First-principles data

* N_O point defect close to the interface of amorphous HfO$_{2}$ on amorphous InGa$_{3}$Zn$_{2}$O$_{8}$, 1.5 Å into the amorphous InGa3Zn2O8 from interface 1, at a site bonded to 2 Ga + 1 Hf: TASK (remark: one site in one model; a metastable level in HSE06; the same calculation in HSE06 missed its lab check) trap energy E$_{T}$ − E$_{V}$ for the 0/-1 transition, with respect to the a-InGa$_{3}$Zn$_{2}$O$_{8}$ valence band 1.08 eV
* C_O with added H near the a-Al$_{2}$O$_{3}$/a-InGa$_{3}$Zn$_{2}$O$_{8}$ interface, 1.8 Å into the amorphous InGa3Zn2O8 from interface 1: DFT-HSE06 (remark: one site in one model; one charge is only metastable; the glass itself may hold the carrier; includes a wider rearrangement of the stack; its depth differs with its charge; this method missed its lab check) trap energy E$_{T}$ − E$_{V}$ for the +1/0 transition, with respect to the a-InGa$_{3}$Zn$_{2}$O$_{8}$ valence band 2.90 eV